Simulation summary

Within EAM (force field), NiAu4Cu2 in I4/mmm is found to have a volume of 15.7 Å³/atom.
CsAuF6 in R-3 was studied in r2SCAN, where its static dielectric constant equals 4.4.
BaPdTe in F-43m, No. 216 was studied in LAK, where its hole mass (harmonic mean over directions) equals 0.301 m_e.
Cd2AlNO2 in Cmc21, No. 36 was studied in MACE-MPA-0 (machine-learned potential), where its volume equals 14.3 Å³/atom.